DFT results

Compound & Space group & System & Theory & Ionisation energy by HSE06 [eV] & Electron affinity by HSE06 [eV] \\
\hline
(100)-oriented orthorhombic AsSSi surface & Pnna & against: water & HSE06, as a correction to r²SCAN+rVV10 & 6.27 & 3.25 \\